First-principles data

crystal; symmetry; method; E_f [eV per atom]
hexagonal intermetallic Re₃Tc; P6₃/mmc; r²SCAN; 0.00
tetragonal nickel antimonide (Ni₈Sb); I4/mmm; r²SCAN; 0.00
tetragonal actinium chromium oxide (AcCrO₄); I4₁/amd; r²SCAN+U; -2.79
tetragonal sodium mercury indium sulfide (NaHg₂InS₄); I4̄2m; r²SCAN+rVV10; -0.61
orthorhombic vanadium manganese silicide (VMn₂Si₆); C222; r²SCAN; -0.26
Fr2TlGaCl6; Fm-3m; r²SCAN+rVV10; -1.77
monoclinic CrO₁₂P₄; P2₁; r²SCAN+U; -2.25
tetragonal titanium manganese antimonide (Ti₄MnSb₂); I4/mcm; r²SCAN; -0.46
tetragonal intermetallic Sc₅Pt₄Au; P4/mmm; r²SCAN; -1.22
monoclinic thallium terbium holmium sulfide (Tl₂TbHoS₄); P2/m; r²SCAN+rVV10; -1.74
orthorhombic intermetallic Hf₂Ni₃Rh₃; Pmmm; r²SCAN; -0.65
Zr4InGe; P4/mcc; r²SCAN; -0.52